Computed values

a-GaZnO (Ga:Zn = 1:1), O atom (neighbours Ga at 1.91 Å (which has 4 O), Ga at 1.92 Å (4 O), Ga at 1.98 Å (4 O); 2.19 Å from the defect) at an O vacancy (charge +2; the missing O was bonded to 3 Ga; nearest metals Ga at 1.8 Å, Ga at 1.8 Å, Ga at 2.3 Å, Zn at 3.3 Å and Zn at 3.4 Å) by LAK with a full core hole on r2SCAN geometries (remark: such values missed their lab check; a learned potential made the glass; includes a lasting rearrangement of the glass) → O K-edge NEXAFS onset shift referenced to the same atom without the defect 0.16 eV, O K-edge absorption centroid shift relative to the same atom without the defect -0.34 eV
a-InZnO (In:Zn = 1:5), O atom (neighbours Zn at 1.89 Å (which has 3 O), Zn at 1.94 Å (3 O), Zn at 1.99 Å (4 O), In at 2.23 Å (6 O); 3.45 Å from the defect) at an O vacancy (charge +2; the missing O was bonded to 4 Zn; nearest metals Zn at 2.1 Å, Zn at 2.5 Å, Zn at 2.6 Å, Zn at 2.7 Å and Zn at 3.7 Å) by r2SCAN with a full core hole (remark: such values missed their lab check; a learned potential made the glass; includes a lasting rearrangement of the glass) → O K-edge NEXAFS onset shift referenced to the same atom without the defect -0.08 eV, O K-edge absorption centroid shift relative to the same atom without the defect 0.16 eV
amorphous Ga2O3, O atom (neighbours Ga at 1.83 Å (which has 4 O), Ga at 1.87 Å (4 O), Ga at 1.91 Å (5 O); 3.2 Å from the defect) at an O vacancy (charge +2; the missing O was bonded to 3 Ga; nearest metals Ga at 1.8 Å, Ga at 2.1 Å, Ga at 2.4 Å, Ga at 2.8 Å and Ga at 3.3 Å) by LAK with a full core hole on r2SCAN geometries (remark: such values missed their lab check; a learned potential made the glass; the structure isn't a minimum in HSE06; includes a lasting rearrangement of the glass) → O K-edge NEXAFS onset shift referenced to the same atom without the defect 0.95 eV, O K-edge absorption centroid shift relative to the same atom without the defect 0.49 eV
a-In–Ga–Zn–O with cation ratio In:Ga:Zn = 5:1:6, O atom (neighbours In at 2.03 Å (which has 5 O), In at 2.08 Å (3 O), In at 2.09 Å (5 O); 2.55 Å from the defect) at an O vacancy (charge 0; the missing O was bonded to 3 In; nearest metals In at 1.5 Å, In at 2.2 Å, In at 2.6 Å, In at 3.5 Å and Zn at 3.5 Å) by r2SCAN with half a core hole (remark: such values missed their lab check; a learned potential made the glass; includes a lasting rearrangement of the glass) → O K-edge NEXAFS onset shift referenced to the same atom without the defect -0.59 eV, O K-edge absorption centroid shift relative to the same atom without the defect 0.06 eV
a-In–Ga–Zn–O with cation ratio In:Ga:Zn = 3:2:1, O atom (neighbours Zn at 2.08 Å (which has 4 O), In at 2.15 Å (6 O), In at 2.18 Å (6 O), In at 2.23 Å (6 O); 2.7 Å from the defect) at an O vacancy (charge +2; the missing O was bonded to 1 Ga and 3 Zn; nearest metals Zn at 2.4 Å, Zn at 2.5 Å, Zn at 2.6 Å, Ga at 2.7 Å and In at 3.1 Å) by r2SCAN with half a core hole (remark: such values missed their lab check; a learned potential made the glass) → O K-edge NEXAFS onset shift referenced to the same atom without the defect 0.10 eV, O K-edge absorption centroid shift relative to the same atom without the defect -0.11 eV
a-InGaO (In:Ga = 1:5), O atom (neighbours Ga at 1.86 Å (which has 4 O), Ga at 1.91 Å (4 O), Ga at 2.03 Å (4 O); 1.69 Å from the defect) at an O vacancy (charge +2; the missing O was bonded to 3 Ga; nearest metals Ga at 2.2 Å, Ga at 2.3 Å, Ga at 2.3 Å, Ga at 3.4 Å and In at 3.4 Å) by r2SCAN with half a core hole (remark: such values missed their lab check; a learned potential made the glass) → O K-edge NEXAFS onset shift referenced to the same atom without the defect 0.20 eV, O K-edge absorption centroid shift relative to the same atom without the defect -0.32 eV
a-In–Ga–Zn–O with cation ratio In:Ga:Zn = 3:1:2, O atom (of those within 4 Å) whose 1s level changes most at an O vacancy (charge 0) by LAK with a full core hole on r2SCAN geometries (remark: such values missed their lab check; a learned potential made the glass; some sites may ionize in a larger cell; some sites include a lasting rearrangement of the glass) → O K-edge onset shift relative to the same atom without the defect, averaged over 24 sites -0.34 eV, O K-edge absorption onset shift relative to the same atom without the defect, minimum over 24 sites -1.42 eV, displacement of the oxygen K-edge absorption threshold energy from the same atom's defect-free value, maximum over 24 sites 0.31 eV, 1σ(ΔE_onset) for O K-edge absorption over 24 sites 0.37 eV, O K-edge onset shift relative to the same atom without the defect, averaged over the 5 sites bonded to 3 In and 1 Zn -0.20 eV, averaged shift in the absorption threshold energy of the O K edge relative to the same atom without the defect, 5 sites bonded to 1 In, 1 Ga and 2 Zn -0.44 eV
amorphous In-Zn oxide (In:Zn = 2:1), O atom (neighbours In at 2.13 Å (which has 6 O), In at 2.13 Å (4 O), In at 2.17 Å (5 O), In at 2.39 Å (6 O); 2.36 Å from the defect) at an O vacancy (charge 0; the missing O was bonded to 3 In; nearest metals In at 1.6 Å, In at 2.0 Å, In at 2.1 Å, Zn at 3.6 Å and Zn at 3.6 Å) by r2SCAN with half a core hole (remark: such values missed their lab check; a learned potential made the glass) → O K-edge NEXAFS onset shift referenced to the same atom without the defect -1.14 eV, O K-edge absorption centroid shift relative to the same atom without the defect -0.48 eV